DFT results

| Compound | Space group | System | Method | Remark | E_f [eV] |
|---|---|---|---|---|---|
| CdHg3ZnS5 | Cm | neutral H interstitial, 30-atom cell, from the pure elements | r²SCAN+D3(BJ)-ATM | doubtful | 1.22 |
| Sn2GeSi | P63mc | neutral Sn vacancy (next to 1 Ge and 3 Sn), 32-atom cell, from the pure elements | PET-MAD-S 1.6 (machine-learned potential) | - | 0.88 |
| Al2 Ba1 Se2 Te2 | Cccm, No. 66 | neutral V_Se defect, 28-atom supercell, referenced to the pure elements | HSE06 hybrid DFT | - | 3.43 |
| Ga5 In2 Sb7 | P1, No. 1 | neutral V_Sb defect (site 3 of 7), 28-atom supercell, referenced to the pure elements | AM05 | doubtful: it includes the strain energy of another functional's geometry | 2.19 |
| ordered Ta0.5Nb0.5N | P-3m1, No. 164 | neutral V_Nb defect, 36-atom supercell, referenced to the pure elements | DFT-LDA | doubtful: it includes the strain energy of another functional's geometry | 3.73 |
| Fe4 W1 Zn1 | F-43m, No. 216 | neutral Fe_Zn defect, 24-atom supercell, referenced to the pure elements | OFR2 | doubtful: it includes the strain energy of another functional's geometry | 0.11 |
| Au1 C1 Zr3 | Cmcm, No. 63 | neutral V_Zr defect (15-fold site), 30-atom supercell, referenced to the pure elements | r2SCAN meta-GGA | - | 4.31 |
| Ca1 Cl6 Cs1 Mn1 | C2, No. 5 | neutral Cs_i defect, 27-atom supercell, referenced to the pure elements | r²SCAN+rVV10 | doubtful: it includes the strain energy of another functional's geometry | -3.65 |
| Nb2Pt3S6Se4 | P3m1 | neutral S vacancy (site 1 of 6), 45-atom cell, from the pure elements | r²SCAN+D3(BJ) | - | 2.16 |
| Ge5 Se2 Sn2 Te5 | Cm, No. 8 | neutral V_Ge defect (site 1 of 5), 42-atom supercell, referenced to the pure elements | DFT (PBEsol) | doubtful | 0.58 |
| Al1 B1 Nb4 | P4/mcc, No. 124 | neutral N_i defect, 24-atom supercell, referenced to the pure elements | SevenNet-0 (machine-learned potential) | - | -0.93 |
| LaPdAl11 | P-1 | neutral Al vacancy (next to 10 Al), 26-atom cell, from the pure elements | MACE-MPA-0 (machine-learned potential) | - | 0.29 |
| Au3Ag | Cmmm | neutral Ag vacancy, 32-atom cell, Au-rich | HSE06 hybrid DFT | doubtful: it includes the strain energy of another functional's geometry | 0.54 |
| Si6C | R3m | neutral Si interstitial, 42-atom cell, Si-rich | DFT-LDA | doubtful: it includes the strain energy of another functional's geometry | 0.03 |
| Ag1 Ba3 Sr3 Zn2 | P31m, No. 157 | neutral Sr_Ba defect, 27-atom supercell, referenced to the pure elements | SevenNet-l3i5 (machine-learned potential) | doubtful: it relaxed to a cell whose proportions differ from the given one's by over 8% | 0.11 |
| Al1 Ni6 Te2 | Cm, No. 8 | neutral V_Al defect, 36-atom supercell, referenced to the pure elements | N12 | doubtful: it includes the strain energy of another functional's geometry | 4.19 |